Crystal & Symmetry & System & measured & Functional & Remark & Result \\
\hline
ordered Ga0.5Al0.5As & C222 & +3% biaxial strain in the (010) plane & - & HSE06 & - & calculated bandgap 1.29 eV \\
L12 Pt3Fe & Pm-3m & - & - & PBE & not the ground state & density of states within about 0.2 eV of the Fermi energy 1.123 states/eV per atom; avg. Fermi velocity vF 3.035 10⁵ m/s; spin polarization near EF -35.99 %; Hill shear modulus 80.42 GPa; E_VRH 215.6 GPa; elastic stiffness c12 185.8 GPa \\
HgIn2Te4 & Aem2 & - & - & PBEsol & - & ΔE vs. I-4 order 8.335 meV per atom \\
Ba2Pt5Pd5 & Cmmm & -2.25% biaxial strain in the (001) plane & - & PET-OMat-S (machine-learned potential) & - & volume per atom 19.2 Å³ per atom \\
tetragonal SrC2 & - & - & - & PET-OMat-S (machine-learned potential) & - & lowest Γ-point phonon frequency excluding acoustic modes (imaginary reported as negative) 170.5 cm-1 \\
AlTaO4 & P-421m & - & AlTaO4 (alumotantite, Pbcn): density 7.47 g/cm³ & PBEsol & - & theoretical density 7.077 g/cm³; average nearest-neighbor distance ⟨dNN⟩ 1.895 angstrom; lattice constant a 4.723 angstrom; c 5.720 angstrom; mean bond length between the Ta site and its 6 nearest neighbours 1.980 angstrom \\
Na2Zn2CSe & P4mm & +3% uniaxial strain along [110] & - & PBEsol & - & volume per atom 17.8 Å³ per atom \\
HgI & Fm-3m & - & - & rev-vdW-DF2 & - & density of states within about 0.2 eV of the Fermi energy 0.626 states/eV per atom; avg. Fermi velocity vF 6.499 10⁵ m/s; ΔE relative to I4/mmm 140.4 meV per atom \\